| Formula | Symmetry | Theory | Shortest Se–Se distance [Å] | Shortest Rh–Se bond length [Å] |
|---|---|---|---|---|
| RhSe4 | P21/c | r²SCAN+rVV10 | 2.37 | 2.45 |